crystal	space group	system	theory	remark	surface energy [J m-2]
Pd2B	Pnnm	(010) surface	GGA-PBE	-	1.53
(100) FeY<sub>2</sub> surface	I4/mcm, No. 140	spin-restricted	GGA-PBE	-	0.73
(001) Pb<sub>2</sub>Se<sub>6</sub>Tl surface	I4/mcm, No. 140	-	r2SCAN+rVV10	-	0.32
(100) IrW surface	P4/mmm, No. 123	-	GGA-PBE	-	3.22
(001) CsPb<sub>3</sub>Pd<sub>5</sub> surface	P4/mmm, No. 123	alternative slab cut	r²SCAN	-	0.49
(101) F<sub>5</sub>H<sub>4</sub>K surface	I4<sub>1</sub>/a, No. 88	-	r2SCAN+rVV10	-	0.21
(10-12) AlB2-type Ni<sub>2</sub>Th surface	-	spin-restricted	r2SCAN+rVV10	-	1.82
(011) AcPPd surface	Immm, No. 71	-	r²SCAN	-	0.68
LiGaSi2N4	I-42m	(110) surface, another cut	r²SCAN	may be polar	2.91
D023 ZrAl3	I4/mmm	(110) surface	r²SCAN	-	1.75
Ba3BiBO3	P63/mmc	(10-13) surface	r2SCAN+rVV10	may be polar	0.93
(111) Rh<sub>2</sub>YZr surface	Pm-3m, No. 221	-	r2SCAN+rVV10	-	1.78
(211) AuTh<sub>2</sub> surface	I4/mcm, No. 140	-	r²SCAN	-	1.14
(0001) Mg surface	P6<sub>3</sub>/mmc, No. 194	-	r²SCAN	-	0.62
(111) Ge<sub>2</sub>Ni surface	Fm-3m, No. 225	spin-restricted	r2SCAN+rVV10	-	1.02
(109) Mg<sub>4</sub>PdPt<sub>4</sub> surface	I4/mmm, No. 139	-	r²SCAN	-	1.35
(10-10) hexagonal close-packed Lu surface	-	-	GGA-PBE	-	1.08
(110) AuPbSr surface	F-43m, No. 216	alternative slab cut	r²SCAN	-	0.66
(010) BaIr<sub>3</sub>Pa<sub>2</sub> surface	Cmcm, No. 63	-	r²SCAN	-	0.19
(111) Li<sub>3</sub>Pb<sub>5</sub>Pd<sub>8</sub> surface	Pm-3m, No. 221	-	r2SCAN+rVV10	-	0.93
(11-20) Li<sub>2</sub>Pd surface	P6/mmm, No. 191	-	r²SCAN	-	0.83
(101) GeLaPt surface	I4<sub>1</sub>md, No. 109	-	r²SCAN	-	1.24
(0001) BaCu<sub>2</sub>Ga surface	R-3m, No. 166	-	GGA-PBE	-	0.65
(10-14) N<sub>2</sub>NbY surface	R-3m, No. 166	-	GGA-PBE	-	1.08
(010) LaRh surface	Cmcm, No. 63	-	GGA-PBE	-	0.65
(110) Au<sub>2</sub>ScYb surface	Fm-3m, No. 225	-	r2SCAN+rVV10	-	1.18
(101) O<sub>6</sub>PaRe surface	Fd-3m, No. 227	alternative slab cut	r²SCAN	may be polar	0.99
ThHf2Bi	Cmcm	(131) surface	r²SCAN	-	1.36
PbLa2F2	P-3m1	(01-12) surface	r²SCAN	-	0.57
SrAl4	I4/mmm	(110) surface	r2SCAN+rVV10	-	1.04
(11-2) AuNSr surface	C2/m, No. 12	-	r2SCAN+rVV10	-	0.58
(110) LaMg<sub>2</sub>Si<sub>2</sub> surface	P4/mmm, No. 123	-	r²SCAN	-	1.08